First-principles data

Compound	Symmetry	System	Method	Remark	Result
Mn3Si	Fm-3m	-	PBEsol	doubtful	net magnetization 0.3 Bohr magnetons per atom
Y<sub>5</sub>GaSe<sub>4</sub>	No. 87	-	r²SCAN	-	computed band gap 0.0 eV
TiSnTaSe<sub>6</sub>	No. 156	P-for-Se substitution (site 6 of 6), 1 in 24	HSE06+D3(BJ)	doubtful	substitution energy E<sub>sub</sub> 1.0 eV
barium nickel oxide (BaNiO2)	P3121	-	r²SCAN	-	formation energy per atom -1.9 eV per atom
RbLiSe(1 0 0) surface	No. 129	6.8 Å film	LDA	-	ionization potential (IP) 4.2 eV
PtPdV6Si3Ge	Pm	-	PBEsol	-	formation energy per atom -0.4 eV per atom
Y<sub>4</sub>GeBiSe<sub>2</sub>	No. 10	neutral C interstitial, 32-atom cell, from the pure elements	PET-MAD-S 1.6 (machine-learned potential)	-	formation energy 2.3 eV
CdI<sub>2</sub>	-	Te-for-I substitution in a sheet, 1 in 24	HISS	-	computed widest gap in the density of states around E<sub>F</sub> 2.519 eV; computed occupied-unoccupied gap 0.865 eV; total magnetic moment per cell 1 μ_B; max. atomic spin moment m<sub>s</sub> 0.470 μ_B
Y<sub>2</sub>ScAlO<sub>6</sub>(11-20) surface	No. 148	8.2 Å film	N12	-	CBM depth below vacuum 2.1 eV
Cr4BiSe8	R-3m	neutral Cr vacancy (site 1 of 2), 26-atom cell	PBEsol+DMFT	-	maximum dynamically screened moment of a d shell in the paramagnetic state 3.182 μ_B; maximum instantaneous local moment of a d shell 3.423 μ_B
4H-Ag	-	Cu on a lattice site (site 2 of 2), 1 in 36	r²SCAN	-	cell length a 2.894 Å; c-axis lattice parameter 9.470 Å; average bond length at the dopant site (12 nearest neighbors) 2.855 Å; volume change per atom -0.831 %
Cs<sub>2</sub>TlH<sub>3</sub>F<sub>6</sub>	No. 12	-	PBEsol	-	formation energy per atom -2.1 eV per atom
Ti<sub>5</sub>PtZn<sub>2</sub>(1 0 0) surface	No. 139	3.8 Å film	HISS	-	WF 3.8 eV
LaCu2Zn2	I4/mmm	neutral Cu interstitial, 25-atom cell	r2SCAN+D3(BJ)	-	near-Fermi-level density of states (DOS, window half-width ≈ 0.4 eV) 0.556 states/eV per atom
InGa<sub>3</sub>NAs<sub>3</sub>	No. 6	neutral In vacancy, 32-atom cell	HSE06	-	near-Fermi-level density of states (DOS, window half-width ≈ 0.4 eV) 0.207 states/eV per atom
S<sub>4</sub>O<sub>15</sub>I<sub>2</sub>	No. 1	Se-for-I substitution (site 1 of 2), 25% Se	optB88-vdW	-	total magnetic moment per cell 1 μ_B
Cd<sub>4</sub>Al<sub>15</sub>GeAs<sub>16</sub>S<sub>4</sub>	No. 160	-	HSE06	-	computed occupied-unoccupied gap 0.000 eV
MoAl	No. 129	-	TM	-	near-Fermi-level density of states (DOS, window half-width ≈ 0.4 eV) 0.537 states/eV per atom
Mg2HgZn5S8	P3m1	neutral S vacancy (site 2 of 8), 64-atom cell, from the pure elements	HSE06	doubtful: it includes the strain energy of another functional's geometry	formation energy 2.4 eV
PdCu<sub>4</sub>(0 1 0) surface	No. 12	5.5 Å film	PET-OMat-S (machine-learned potential)	-	surface energy σ 1.6 J/m^2
CrFe<sub>8</sub>Ga<sub>3</sub>	No. 1	far pair	PBEsol	doubtful	shortest Cr···Cr pair distance d<sub>min</sub> 4.119 Å
ordered Sn<sub>0.25</sub>Ge<sub>0.75</sub>O<sub>2</sub>	No. 5	B-for-Ge substitution (site 2 of 2), 1 in 6	HSE06	-	substitution energy E<sub>sub</sub> 0.9 eV
CoPd<sub>4</sub>Al<sub>5</sub>(1 1 0) surface	No. 123	4.2 Å film	PBEsol	-	near-Fermi-level density of states (DOS, window half-width ≈ 0.2 eV) 0.544 states/eV per atom; max. atomic spin moment m<sub>s</sub> 0.000 μ_B
B2 PdCu	No. 221	As-for-Pd substitution, 1 in 16	r²SCAN	doubtful	near-Fermi-level density of states (DOS, window half-width ≈ 0.4 eV) 0.572 states/eV per atom